Computed values

Crystal; Symmetry; Case; Functional; Remark; Result
C2 Nb3 P2 Ti1; P3m1; -; HSE12s; -; electronic density of states near the Fermi level (within about 0.2 eV) 0.241 states/eV per atom
ScMnGe; I4/mmm; -; PBEsol; -; bulk modulus K 115 GPa
Al2 Co2 Ni3; C2/m; (100)-oriented surface, film thickness 11.2 Å; HISS; doubtful: the cells may be in different spin or electronic states, so their differences needn't come from the stated change; net magnetization 0.66 μ_B/atom
HfTi2MoC2N2; C2; -; r2SCAN; -; "length of lattice vector a 6.177 Å; cell parameter along the b axis 8.805 Å; unit-cell parameter c 4.381 Å; theoretical density 8.338 g/cm³; ⟨dNN⟩ 2.136 Å; mean Ti–neighbor distance (6 nearest neighbors) 2.175 Å"
Ba3 La4 N4 Se4 Sr1; P1; -; HSE06; doubtful: it includes the strain energy of another functional's geometry; energy relative to the composition-weighted average of BaLaNSe and SrLaNSe in their Pca21 forms 5.778 meV/atom
Al1 Fe2 Mn1; F4̄3m; neutral Fe monovacancy (next to 4 Al and 4 Fe), 32-atom simulation cell, with respect to the elemental phases; PBEsol; doubtful; defect formation energy 1.56 eV
Au7 Ga1 Sb2 Sn2; I4/mmm; neutral Au monovacancy (10-fold site), 24-atom simulation cell, with respect to the elemental phases; SevenNet-0 (machine-learned potential); -; defect formation energy -0.23 eV
Ba3 Ni2 O6; I4/mmm; Ni-site Co, 1-in-8 replacement; PBEsol; doubtful: the cell isn't fully relaxed; "electronic density of states near the Fermi level (within about 0.4 eV) 0.635 states/eV per atom; near-EF spin polarization -3.49 %; cell spin magnetic moment 8.969 μB; largest atomic spin magnetic moment 1.956 μB"
Ge1 Ni2 Pt2 Si1; P4mm; neutral Ge-on-Ni antisite defect, 24-atom simulation cell, with respect to the elemental phases; r2SCAN; -; defect formation energy 3.70 eV
Ge3 S4 Se4 Sn1; P1; -; r2SCAN+D3(BJ); -; "theoretical density 3.983 g/cm³; ⟨dNN⟩ 2.292 Å; length of lattice vector a 6.202 Å; cell parameter along the b axis 6.215 Å; unit-cell parameter c 8.566 Å; mean Ge–neighbor distance (4 nearest neighbors) 2.288 Å"
InGeTe3; P-31m; -; SG4; doubtful: it includes the strain energy of another functional's geometry; E_form -0.15 eV per atom
Pd2Al; I4/mmm; (100) surface, 13.2 Å film; r2SCAN+rVV10; doubtful; electronic density of states near the Fermi level (within about 0.2 eV) 0.373 states/eV per atom
Ga8 Mg2 Pd1; P4/mmm; neutral Ga monovacancy (site 3 of 3), 33 atoms per supercell; HSEsol; -; electronic density of states near the Fermi level (within about 0.4 eV) 0.308 states/eV per atom
As1 Sb4 Y5; I4/mmm; (100)-oriented surface, film thickness 6.4 Å; HSE12; doubtful: it includes the strain energy of another functional's geometry; surface energy 1.26 J/m2
Au5 Hf1; C2/m; (100)-oriented surface, film thickness 17.6 Å; PBEsol; -; surface energy 1.27 J/m2
Al2 Hf6 N1; Fm3̄m; (111)-oriented surface, film thickness 10.0 Å; PBEsol; -; electronic density of states near the Fermi level (within about 0.2 eV) 1.079 states/eV per atom